Formula	Symmetry	System	Theory	Result
matlockite-type calcium hydride chloride	-	neutral vacancy on the calcium sublattice, supercell size: 48 atoms	DFT-r2SCAN	average outward displacement of the defect's nearest neighbors 0.157 Å; greatest distance moved by any host atom 0.158 Å
monoclinic AlNaP2Se6	C2, No. 5	atomically thin sheet, 1 layer thick	r2SCAN+D3(BJ)	enthalpy of formation -0.54 eV atom⁻¹
Ti3InN	C2/m	(100) surface, 13.3 Å film	WC	average DOS within approximately ±0.2 eV of the Fermi level 0.863 states/eV per atom
HfTi5N5	C2/m	-	DFT (LDA)	average DOS within approximately ±0.4 eV of the Fermi level 0.479 states/eV per atom
tetragonal NbNaK2O4	I-4, No. 82	-	SevenNet-l3i5 (machine-learned potential)	C44 20.46 GPa; Voigt-Reuss-Hill Poisson ratio ν_VRH 0.343; aggregate compressional wave velocity VP 4.522 km s⁻¹; transverse sound velocity vt of the polycrystalline aggregate 2.211 km s⁻¹; ΘD (elastic) 271.7 K
tetragonal Ga2CdSiAs4	I-42m, No. 121	-	PET-OMat-S (machine-learned potential)	enthalpy of formation -0.21 eV atom⁻¹
tetragonal Pt9NbSc2	P4/mmm, No. 123	-	DFT-r2SCAN	average DOS within approximately ±0.4 eV of the Fermi level 0.382 states/eV per atom
tetragonal Ti2FeSi2	P4/mbm, No. 127	-	DFT-PBEsol	lowest zone-centre optic mode frequency (negative when imaginary) 122.6 1/cm